Crystal; Symmetry; Theory; Lowest optical phonon at the zone centre (negative if imaginary) [cm⁻¹]
cubic ScOF; No. 216; PET-OMat-S (machine-learned potential); 243.2